LAK on r²SCAN geometries predicts that an O atom (bonded to 3 In and 1 Zn; 3.87 Å from the defect) at an O vacancy with one H 2.0 Å away (charge -1; as H on metal; the missing O was bonded to 1 In and 3 Zn; the metals nearest to the vacant site are In at 1.6 Å, Zn at 1.9 Å, Zn at 2.1 Å, Zn at 2.6 Å and Zn at 3.3 Å) in a-InZnO (In:Zn = 1:1) (remark: such values missed their lab check; a learned potential made the glass; it may ionize in a larger cell; metals trap two of the electrons, and in HSE06 such forms are almost never as stable as charge +1) has a C_Q(¹⁷O) of -2.35 MHz. PBEsol (partly with r²SCAN force constants) + T-matrix and Boltzmann transport predicts that a C dopant on a N site in wurtzite AlN (#186) (q = +5, C relaxed off-site to a vacancy–interstitial-like geometry, no electron–phonon scattering, defect density 1e20 cm⁻³, isotropic average) (remark: the same calculation in r2SCAN missed its lab check on dopants that give free carriers) has a κ_lat at 300 K with the defects modeled as pure mass disorder of 312 W/m-K. PBEsol on r²SCAN geometries gives a PKA on the Hf sublattice of HfO2 (monoclinic baddeleyite, a < b < c, β = 99°, 7-fold coordinated by O, 192-atom cell at 0 K, recoil about 3° off [010] and 38° from the nearest bond direction, path passing 1.3 Å from the O atom 1.6 Å ahead, single trajectory at 42.8 eV recoil energy) (remark: not checked against measurements) a stored energy E_stored of the displacement damage after structural relaxation of 12.10 eV. HISS gives a H–Mo defect pair (H_{i}–Mo_{In}) in bixbyite In2O3 (#206) (at the In site with 6 O neighbors (average distance 2.19 Å), spin moment 1 μB in the +3 charge state and 2 μB in the +2 charge state) (remark: the pair isn't bound at some charges; this method missed its lab check) a (+3/+2) triple donor level above the valence band of 2.25 eV and a (+3/+2) triple donor level below the conduction band of 1.29 eV. G0W0@ωB97X-D3(BJ)//ωB97X-D3(BJ) gives gaseous Si(OH)3(OMe) (name: trihydroxy(methoxy)silane) (remark: not checked against measurements) an ionization energy of occupied level 11, counted from the highest, degenerate levels grouped of 22.8 eV, an ionization energy of occupied level 12, counted from the highest, degenerate levels grouped of 31.4 eV and an ionization energy of occupied level 13, counted from the highest, degenerate levels grouped of 32.4 eV. r²SCAN on HSE06 geometries predicts that a Ni dopant on a La site in A-La2O3 (charge 0, spin 3/2, about C3v symmetry, nucleus: Ni with 4 O at 1.86 to 1.94 Å, part of the defect and with the most spin) (remark: not checked against measurements) has a nickel-61 quadrupolar coupling constant CQ of -31.7 MHz. DFT-r2SCAN predicts that a Ti–N defect pair (Ti_{Hf}–N_{O}) in HfO4Zr (#7) (polar orthorhombic, layer-by-layer Hf/Zr ordering on (001), defect charge +3, O site (nearest neighbors: 2 Hf at 2.04–2.13 Å, 1 Zr at 2.17 Å)) (remark: such values missed their lab check) has an initial-state O 1s core-level binding energy shift relative to the pristine crystal for an atom 1.5 Å from the defect center of 2.96 eV, an initial-state O 1s core-level binding energy shift relative to the pristine crystal for an atom 1.8 Å from the defect center of 2.60 eV, an initial-state O 1s core-level binding energy shift relative to the pristine crystal for an atom 2.2 Å from the defect center of 0.89 eV, an initial-state O 1s core-level binding energy shift relative to the pristine crystal for an atom 2.5 Å from the defect center of 0.70 eV, an O 1s EB(defective) − EB(pristine), initial state only, single atom, 3rd highest value of 3 kinds of site at 3.1 Å from the defect centre of 0.43 eV and an initial-state O 1s core-level binding energy shift relative to the pristine crystal for an atom 3.1 Å from the defect center (2nd highest value among 3 inequivalent site types at that distance) of 0.63 eV. rev-vdW-DF2 predicts that the band of the umbrella of CH3 bonded to three Ru (one mode per cell) at the reacting site after the step AlMe2(OiPr) → AlMe(OiPr)* + Me* on pristine Ru(0001) (in-plane cell area of 1.0 nm²) (remark: such values missed their lab check in r2SCAN+rVV10; the product may have lower forms) has an ω_harm of 1162 cm-1.